Calculated properties

r2SCAN gives P impurity at the Σ7 (321)[-111] symmetric tilt grain boundary of face-centered cubic Cu (substituting on the most open Cu site, one solute atom per 0.96 nm²) (remark: this method missed its lab check) a segregation energy relative to a substitutional site in bulk Cu (negative = favorable segregation) of -0.04 eV.

RPBE predicts that chlorine segregated at the Cu(111)∥Mo(110) coincidence interface (one solute atom per 1.11 nm², matched at 10:8 surface cells, rotated by 5.3°, Mo strained by 0.3% and -1.7%) (remark: not checked against measurements; an idealized interface, with no sites tried inside the Mo) has a solute binding energy at the most stable site relative to a substitutional site in bulk Cu, negative if bound of -0.52 eV.

PBEsol gives interfacial Nb in the Cu(111)/bcc-Ta(110) coincidence-lattice supercell (one solute atom per 0.78 nm², matched at 14:10 surface cells, rotated by 10.2°, Ta strained by 3.1% and -2.7%) (remark: not checked against measurements; an idealized interface, with no sites tried inside the Ta) a solute binding energy at the most stable site relative to a substitutional site in bulk Cu, negative if bound of -0.78 eV.

r2SCAN+rVV10 predicts that Co at the coincidence interface of Cu(111) with two sheets of 2H-MoS2 (substituting on the most open Cu site, one solute atom per 1.04 nm², matched at 19:12 surface cells, rotated by 6.6°, MoS2 strained by -0.2% and -0.2%) (remark: not checked against measurements; an idealized interface, with no sites tried inside the MoS2; the solute relaxes over 1 Å off that site) has a segregation energy relative to a substitutional site in bulk Cu (negative = favorable segregation) of -0.04 eV.

r2SCAN predicts that Ti at the Cu(111)/Al-terminated wurtzite AlN(0001) coincidence interface (substituting on the most open Cu site, one solute atom per 0.72 nm², matched at 13:9 surface cells, rotated by 13.9°, AlN strained by -2.2% and -2.2%) (remark: not checked against measurements; an idealized interface, with no sites tried inside the AlN) has a segregation energy relative to a substitutional site in bulk Cu (negative = favorable segregation) of 0.06 eV.

r2SCAN predicts that Cr segregant at the Ta-terminated Cu(111)/WC-type TaN(0001) coincidence interface (substituting on the most compressed Cu site, one solute atom per 0.66 nm², matched at 4:3 surface cells, rotated by 30°, TaN strained by -0.6% and -0.6%) (remark: not checked against measurements; an idealized interface, with no sites tried inside the TaN) has a segregation energy relative to a substitutional site in bulk Cu (negative = favorable segregation) of -0.03 eV.

r2SCAN predicts that W at the coincidence heterointerface formed by Ta-terminated trigonal Ta<sub>2</sub>N(0001) and Cu(111) (substituting on the most open Cu site, one solute atom per 0.72 nm², matched at 13:9 surface cells, rotated by 13.9°, Ta2N strained by -1.2% and -1.2%) (remark: not checked against measurements; an idealized interface, with no sites tried inside the Ta2N) has a segregation energy relative to a substitutional site in bulk Cu (negative = favorable segregation) of -1.06 eV.